CdHfN2 [No. 156] by DFT-PBEsol -> lowest optical phonon at the zone centre (negative if imaginary) 61.78 cm⁻¹
BaSr2CaSe4 [No. 10] by DFT (LDA) (remark: doubtful) -> mean electron mass 0.39 electron masses